Simulation summary

Task: estimate the r2SCAN+rVV10 result for a zero-bias MIM junction of FE Hf₀.₅Zr₀.₅O₂(001) (Pca2_1) with W(110) on both sides (8 cation planes thick, ordered alloy, bcc W strained to fit the film, abrupt single-domain model, polarization counted from cubic fluorite, with V in place of all the outermost cations and 1/2 O added for each outermost cation at its top interface, polarized away from the top interface) (remark: not checked against measurements; sensitive to spin).
Answer: displacement field D in the middle of the film 54.5 μC cm⁻²